{"compound": "(2×1)-reconstructed Ge(100) surface with each dimer atom capped by a single H", "system": "etch step (*Ge)GeF3 + HCl(g) → *GeH + GeClF3(g) (HCl breaking the last Ge-Ge back bond; once the site has reacted with 2 HF), cell area 1.28 nm²", "method": "RPBE//r²SCAN+rVV10", "remark": "not checked against measurements; may include the relief of strain in an etched pit; other bonds change too", "energy of reaction for infinitely separated reactants and products [eV]": 0.73, "reaction energy from separated reactants to adsorbed products [eV]": 1.02}
{"compound": "amorphous TiO2 surface with an OH density of 4.1 nm⁻²", "system": "HfCl4 adsorbed on a full inhibitor layer of trimethoxy(propyl)silane (bound by Si(nPr)(OMe)3 + H* → SiC5H13O2* + CH4O; 2.0 per nm²), surface cell area 1.46 nm²", "method": "rev-vdW-DF2//r²SCAN+rVV10", "remark": "not checked against measurements; it binds more strongly between the inhibitors; one patch of a glass that a learned potential made", "energy change on adsorption of the intact molecule (negative if bound) [eV]": -1.22}